Within r²SCAN+rVV10, non-crystalline Si–Sr–Al–O (20.1 at.% Si, 13.5 at.% Sr, 5 at.% Al and 61.3 at.% O) (remark: a learned potential made the glass) is found to have a density of 3.22 g/cm^3.
non-crystalline Ta–Zr–Al–Si–O (21.4 at.% Ta, 5.4 at.% Zr, 1.8 at.% Al, 1.5 at.% Si and 69.9 at.% O) was studied in r²SCAN+rVV10 (remark: a learned potential made the glass), where its density equals 6.77 g/cm^3.
non-crystalline Zr–Hf–Al–O (15.8 at.% Zr, 12.7 at.% Hf, 5.8 at.% Al and 65.7 at.% O) was studied in r²SCAN+rVV10 (remark: a learned potential made the glass), where its density equals 6.725 g/cm^3, its tensile modulus equals 146.352 GPa, its cation coordination number (mean) equals 6.191, its average bond distance equals 2.081 angstrom and its formation energy E_f equals -3.618 eV atom⁻¹.
Within r2SCAN, amorphous Co71B22Zr7 (remark: a learned potential made the glass) is found to have a density of 8.09 g/cm^3.
amorphous Al69Li31 oxide was studied in r²SCAN+rVV10 (remark: a learned potential made the glass), where its density equals 2.794 g/cm^3, its tensile modulus equals 126.178 GPa, its cation coordination number (mean) equals 4.250, its average bond distance equals 1.841 angstrom and its formation energy E_f equals -3.030 eV atom⁻¹.
amorphous P10Se90 was studied in r²SCAN+rVV10 (remark: a learned potential made the glass), where its density equals 4.033 g/cm^3, its tensile modulus equals 12.355 GPa, its mean coordination number (MCN) equals 2.103, its average bond distance equals 2.336 angstrom and its formation energy E_f equals 0.080 eV atom⁻¹.
Within r²SCAN+rVV10, non-crystalline GeSbTeSe (atomic ratio Ge:Sb:Te:Se = 18:34:23:25) (remark: a learned potential made the glass) is found to have a density of 5.53 g/cm^3.
Within r²SCAN+rVV10, non-crystalline Al–Si–Mg–P–O (15.4 at.% Al, 11.5 at.% Si, 8.8 at.% Mg, 2.7 at.% P and 61.6 at.% O) (remark: a learned potential made the glass) is found to have a density of 2.85 g/cm^3.